compound, symmetry, case, theory, result
Bi2Al4O9, Pbam, +2.25% shear strain between [001] and [010], DFT-PBEsol, strain energy 1.546 meV atom⁻¹; τ 1.833 GPa
anhydrite (CaSO4), Cmcm, +0.8% uniaxial strain along [100], DFT (r2SCAN), strain energy 0.166 meV atom⁻¹; stress along the uniaxial loading direction (positive for tension) 1.015 GPa